Computed values

* Cu impurity at the Σ9 (114)[11̄0] symmetric tilt grain boundary in face-centered cubic Ir, solute on the Ir site 1.7 Å away from the interface plane, boundary area of 1.25 nm² per solute atom: DFT (r2SCAN) (remark: this method missed its lab check) segregation energy from a substitutional site in bulk Ir (negative if bound) -0.19 eV
* α-gallium(III) nitride, Al_{Ga}-V_{Ga} pair, overall spin moment 2 μB when the defect charge is +1, 3 μB when it is 0, metastable arrangement when it is +1: DFT (r2SCAN) (remark: may be a broken-symmetry spin state; the spin is unsure; such barriers missed their lab check, and real ones can be far lower) classical capture barrier from the configuration-coordinate curves (hole capture at charge 0) 0.06 eV, Marcus capture barrier (hole capture at charge 0) 0.06 eV
* reaction Hf(MeCp)(NH2)* → Hf(NH2)* + (MeCp)* on Hf/N-terminated HfN(100): rev-vdW-DF2 (remark: this method puts whole depositions too far uphill) reaction energy (each species adsorbed separately) 1.37 eV
* the reaction HCOOH* → HCO* + OH* on Mo(321) precovered with 1.2 C6H6 per nm², 1.67 nm² cell: RPBE//rev-vdW-DF2 (remark: not checked against measurements) reaction energy (each species adsorbed separately) -1.47 eV
* AlN, layered hexagonal, buckling suppressed by constraint, cation-site dopants Li (8.33%) and V (8.33%), unstressed, disorder represented by a single Al₄₀Li₄V₄N₄₈ quasirandom cell: r²SCAN+rVV10 (remark: not checked against measurements; a structure has almost no gap, so the k-mesh may be too coarse) energy relative to the wurtzite phase 71.1 meV per formula unit
* amorphous In-Ga-Zn oxide (In:Ga:Zn = 3:1:2), O atom (bonded to 4 In; 2.96 Å from the defect) at an O vacancy with one H 3.3 Å away (charge -1; as H on metal; the missing O was bonded to 3 In and 1 Zn; the metals nearest to the vacant site are In at 1.7 Å, In at 2.1 Å, In at 2.5 Å, In at 2.7 Å and Zn at 3.7 Å): DFT (r2SCAN) (remark: such values missed their lab check; a learned potential made the glass; it may ionize in a larger cell; metals trap two of the electrons, and in HSE06 such forms are almost never as stable as charge +1) quadrupole coupling C_Q of ¹⁷O 2.66 MHz, field-gradient asymmetry η 0.49
* rock salt Al0.75Sc0.25N with Ca on 4.17% of the cation sites and O on 4.17% of the anion sites, stress-free, one quasi-random Al34Sc12Ca2N46O2 cell: DFT (LDA) (remark: not checked against measurements) lattice constant a 4.171 Å
* Cl-modified Cu(110) (11.2 Cl nm⁻² added to the bare surface), recoil ejection of Cl from the surface, outward normal impulse on an outermost chlorine atom bound to the surface via 2 copper neighbors, 0.72 nm² simulation cell at 0 K: r²SCAN molecular dynamics (remark: this method missed its lab check on differences between elements' cohesive energies; from the kinematics of one elastic head-on hit from behind, so not a sputtering threshold) minimum He ion energy to give the threshold recoil 12.6 eV, minimum Ne ion energy to give the threshold recoil 4.98 eV, minimum Ar ion energy to give the threshold recoil 4.62 eV, minimum Kr ion energy to give the threshold recoil 5.52 eV, minimum Xe ion energy to give the threshold recoil 6.88 eV, minimum electron energy to give the threshold recoil 69.7 keV
* SiH₂Cl on NiSi(111), Ni/Si-terminated, precovered with EtCp at 1.9 nm⁻², surface cell area 1.54 nm²: r²SCAN+rVV10//rev-vdW-DF2 (remark: the same calculation in rev-vdW-DF2 missed its lab check on clean surfaces; the clean surface's cell may differ in width) change in adsorption energy from the clean surface (positive if weaker) -0.02 eV
* short-circuited capacitor of tetragonal P4mm PbZr₀.₅Ti₀.₅O₃(001) with Rh-terminated RhAl(001) electrodes, 16 cation planes thick, ending in (Zr,Ti)O2 below and PbO above, ordered alloy, CsCl-type RhAl strained to fit the film, abrupt single-domain model: r²SCAN+rVV10 (remark: not checked against measurements; the electrode is strained by up to 5.2%; a band edge is near the Fermi level in r2SCAN+rVV10, so carriers may spill into the film) difference between the polarities in the two interfaces' mean electron barrier (polarized up minus down) 0.51 eV
* clean GaSb(110), reaction PH3(g) → PH2* + H* (dissociative adsorption; PH2 goes to the Ga atom and H to the Sb atom) at two bonded surface atoms (bare Ga and bare Sb), 1.58 nm² cell: transition-state theory on RPBE//r²SCAN+rVV10 (remark: r2SCAN+rVV10 missed its lab check on barriers) log10 of the rate of crossing the barrier in s⁻¹ (from the gas at 1 Torr, per free site, 400 °C) -5.7, log10 of the rate of crossing the barrier in s⁻¹ (from the gas at 1 Torr, per free site, 550 °C) -4.1, log10 of the rate of crossing the barrier in s⁻¹ (from the gas at 1 Torr, per free site, 700 °C) -2.9
* RuSi (ruthenium monosilicide) (Pm3̄m, no. 221), Snᵢ diffusion: PBEsol on r²SCAN geometries (remark: not checked against measurements) migration barrier (in all three dimensions) 2.94 eV, solution energy at the highest saddle (against bulk Sn) 11.28 eV
* reaction Ni(CO)* → Ni* + CO* on Si-terminated NiSi2(111) precovered with 15.6 Ni per nm², surface cell area 1.15 nm²: RPBE//rev-vdW-DF2 (remark: this method puts whole depositions too far uphill) reaction energy (each species adsorbed separately) 0.37 eV
* breaking of the Ti–O bond in the TiO₂ model compound Ti(OH)₃-OTi(OH)₃ by the HO₂⁻ ion (its O–O bond remaining unbroken) under aqueous conditions, pathway with the entering group first bound to the metal, at 1 M etchant with 3 more explicit waters: ωB97M-V/SMD//B3LYP-D4 (remark: this method missed its lab check; the change with temperature is unreliable; the metal has fewer neighbors than in many solids, so may react far more easily than its film; the metal may hold too few waters; ωB97M-V's barriers on metals are below measured ones; forms with a further bridge, which can be much lower, were left out) Gibbs energy barrier at 80 °C (largest rise from the reactants or any minimum reached first) 33.2 kJ/mol, log10 of the Eyring rate per bond in s⁻¹ (80 °C, 1 mol/L of etchant) 8.0
* amorphous Ga-Zn oxide (Ga:Zn = 1:2), O atom (bonded to 3 Zn; 3.43 Å from the defect) at an O vacancy (charge 0; the missing O was bonded to 1 Ga and 3 Zn; nearest metals Zn at 1.5 Å, Ga at 1.7 Å, Zn at 2.2 Å, Zn at 2.2 Å and Zn at 3.3 Å): DFT (r2SCAN) (remark: not checked against measurements; a learned potential made the glass; with the core hole its sign may differ) initial-state O 1s binding-energy shift (relative to its element's mean in the defect-free film) -0.63 eV, initial-state O 1s binding-energy shift (relative to the same atom without the defect) -0.03 eV
* the reaction CoH(PF3)4* → CoH(PF3)3* + PF3* on Co/Si-terminated CoSi(100) precovered with 2.6 N(CH3)2 per nm², 1.56 nm² cell: harmonic transition-state theory on rev-vdW-DF2 (remark: this method missed its lab check on clean surfaces' barriers; it may split as it lands; only an estimate, as no saddle converged; may be too fast, as any rise to the separated fragments isn't counted) log10 of the forward rate constant in s⁻¹ (200 °C) 1.6, log10 of the forward rate constant in s⁻¹ (300 °C) 3.3, log10 of the forward rate constant in s⁻¹ (400 °C) 4.5
* amorphous LaAlO3, reaction La-O + CH3OH → La-OCH3 + H-O of one molecule with one La-O bond, at one 2.64 Å bond picked as typical, with the attacked La bonded to 7 O, and the leaving O to 2 Al and 1 La at angles of 92° and 113° to the bond: r²SCAN on r²SCAN+rVV10 geometries (remark: barely checked against measurements; a learned potential made the glass; other bonds change too; probably about 0.2 eV too low, to judge by coupled cluster on molecules; the search is unsure in glasses with a metal; the attacked bond doesn't fully break) transition-state energy (relative to the free gas and the empty glass) 2.64 eV, activation barrier (from the molecule's lowest state beside the bond) 0.45 eV
* amorphous InGaZnO₄ with an amorphous SiO₂ overlayer, O atom (bonded to 1 Ga at 1.94 Å and 3 Zn at 1.98 to 2.09 Å; 2.9 Å from the defect's centre; 2.2 Å into the amorphous InGaZnO4 from the interface) at interstitial O (charge -2; 1.8 Å into the amorphous InGaZnO4 from the interface) in a stack: HSE06 ΔSCF (remark: atoms' shifts narrowly missed their lab check; one small model of the interface; includes a wider rearrangement of the stack) core-level O 1s binding-energy shift (relative to the same atom without the defect) -0.53 eV
* interstitial H in amorphous In-Ti oxide (In:Ti = 5:1), 155-atom sample no. 6, Fermi level at the conduction band minimum, against ½H2: HISS (remark: a learned potential made the glass; not checked against measurements; includes a lasting rearrangement of the glass) formation energy at the most stable site (charge -1, as a hydroxyl beside two trapped electrons) -0.47 eV
* oxygen vacancy with added hydrogen near the interface between GeO₂ and (001) germanium, z = 0.4 Å into amorphous GeO₂, with z = 0 at interface 1: DFT (r2SCAN) (remark: one site in one model; a metastable level in HSE06; the passivant doesn't stay bonded at the defect; the same calculation in HSE06 missed its lab check) transition level above valence band of Ge (+1/0) 0.21 eV
* baddeleyite (zirconium dioxide), C_{O}-Mg_{Zr} pair, charge -2, at a 3-fold site of O, C1 symmetry, local vibrational mode: the only one: RPBE at r²SCAN's lattice (remark: its lab check passed, but had no case like this; may lie within the host's longitudinal optical band) harmonic wavenumber 807 cm-1
* amorphous Al2O3 on amorphous SiO2, Al atom (bonded to 4 O at 1.72 to 1.80 Å; 2.0 Å from the defect's centre; 3.2 Å into the amorphous Al2O3 from the interface) at an O vacancy with added 2 H (charge +4; 2.4 Å into the amorphous Al2O3 from the interface) in a stack: r²SCAN ΔSCF on HSE06 geometries (remark: atoms' shifts narrowly missed their lab check; one small model of the interface; includes a wider rearrangement of the stack; an unsure alignment; atoms move off their sites; the passivant doesn't stay bonded at the defect; the frozen core made Al's shifts 12% off in test molecules) core-level Al 2p binding-energy shift (relative to the mean line inside the amorphous Al2O3 without the defect) 1.61 eV
* rock-salt magnesia, N_{O}-Hᵢ pair, charge -1, spin 1/2, about Cs symmetry, nucleus: O with 1 H at 1.92 Å and 6 Mg at 2.04 to 2.25 Å, 1.92 Å from the atom with the most spin: PBEsol on HSE06 geometries (remark: this charge is never the stable one) isotropic ¹⁷O hyperfine coupling a -84.4 MHz, axial ¹⁷O hyperfine coupling b (A∥ = a + 2b) -18.5 MHz, quadrupole coupling eQVzz/h of ¹⁷O -0.46 MHz, net spin on the atom (in its Voronoi cell) 0.116 electrons
* bilayer of WSiGeN4 (N-Ge-N-W-N-Si-N from the bottom) on WSi2N4 in AbBcBbA CaAbAaC stacking, stacking notation starts at the bottom, capitals mark anions, common in-plane lattice imposed on the layers: r²SCAN+rVV10 (remark: not checked against measurements) energy relative to AbBcBbA BcCaCcB stacking 4.20 meV per unit cell, interlayer spacing between the facing atomic planes 2.935 Å, electrostatic potential step (vacuum above minus below) 456.6 mV, interlayer shear mode of rigid layers 15.0 cm-1, interlayer breathing mode of rigid layers 28.1 cm-1, electron transfer from the lower layer to the upper 1.83 ×10¹² cm⁻²
* hexagonal lanthana (P3̄m1, no. 164), Zr_{La}-Oᵢ pair, lowest-energy configuration for each charge state: DD-r²SCAN (remark: not checked against measurements) relaxation volume (charge +1, Fermi level at the valence band top) 3.1 Å³, relaxation volume (charge +1, Fermi level at the conduction band bottom) 3.6 Å³, slope of the formation energy with tensile biaxial strain in the (001) plane (charge +1, Fermi level at the valence band top) 68 meV/%, slope of the formation energy with tensile strain under uniaxial stress along [100] (charge +1, Fermi level at the valence band top, minimum over orientations) -31 meV/%, slope of the formation energy with tensile strain under uniaxial stress along [100] (charge +1, Fermi level at the valence band top, maximum over orientations) 70 meV/%
* Zn diffusion along the coincidence interface of Ru(0001) with O-terminated α-quartz SiO2(0001), 13:4 supercell match, relative rotation 13.9°, with the strain (-0.9% and -0.9%) applied to SiO₂: RPBE (remark: the same calculation in r2SCAN missed its lab check; an idealized interface; metastable, as the host can rebuild around the defect) migration barrier of the Zn interstitial or interstitialcy (along [2-1-10]) 0.99 eV, migration barrier of the Zn interstitial or interstitialcy (along [01-10]) 0.99 eV
* Ni₂Si (dinickel silicide) (Pnma, no. 62), Bᵢ diffusion: RPBE on rescaled r²SCAN geometries (remark: not checked against measurements; reaching this path from the most stable site may cost more) migration barrier for diffusion within the (100) plane (without zero-point energy) 0.83 eV, migration barrier for diffusion within the (100) plane (with zero-point energy from r2SCAN) 0.80 eV
* hydroxylated monoclinic HfO2(-111), with 2.3 terminal OH and 2.3 bridging OH per nm², band of the antisymmetric deformation of CH3 bonded to In (4 modes per cell) at the reacting site after the step O-H* + InMe3 → O-InMe2* + CH4, 1.3 nm² cell: r²SCAN+rVV10 (remark: not checked against measurements; noisy force constants; the product may have lower forms) infrared intensity (per cell, field normal to the surface) 1.0 km/mol
* bilayer of GaSe-type GaInS2 (S-Ga-In-S from the bottom) sliding from AbbA BccB to AbbA CaaC stacking, bottom-up stacking notation, uppercase anions: DFT (LDA) (remark: not checked against measurements) lattice constant (fixed at the lone layer's) 3.660 Å, change in the electrostatic potential step (vacuum above minus below) 23.1 mV, switchable 2D polarization (half the magnitude of the change in the vertical dipole per area) 0.102 pC/m, sliding barrier (out of AbbA BccB stacking) 18.38 meV per unit cell, sliding barrier per area (out of AbbA BccB stacking) 1.584 meV/Å², sliding barrier (out of AbbA CaaC stacking) 13.88 meV per unit cell
* indium zinc oxide (amorphous, 1 In per 5 Zn), 60 Zn atoms, pristine structure from quench run 6: DFT (r2SCAN) (remark: not checked against measurements; a learned potential made the glass) standard deviation over atoms of the initial-state Zn 1s shift 0.30 eV, lowest initial-state Zn 1s binding-energy shift (relative to their mean) -0.58 eV, highest initial-state Zn 1s binding-energy shift (relative to their mean) 0.89 eV
* the aqueous equilibrium [Sb(OH)6]⁻ + C4H6O6 ⇌ [Sb(C4H4O6)(OH)4]⁻ + 2 H2O, ligand, in any protonation state: L-tartrate: PBE0-D3(BJ)/SMD//B3LYP-D4 with 12 explicit outer waters (remark: not checked against measurements, and ωB97M-V/SMD's mean absolute error on binding constants is 2.5 log units) log10 of the equilibrium constant at 25 °C 8.8
* SnO₂ in the amorphous state, one He atom, at one cell's bottleneck, in a ring of 5 Sn and 5 O atoms, centred 1.83 Å from the nearest atom of the undisturbed glass, closest contact He to O 2.13 Å: r²SCAN+rVV10 (remark: not checked against measurements; a learned potential made the glass) barrier to permeation (highest point of the easiest path through the glass, relative to the free gas) 1.07 eV, barrier to diffusion (highest point of the easiest path through the glass, relative to the lowest site) 0.96 eV, zero-point correction to the barrier to permeation 0.07 eV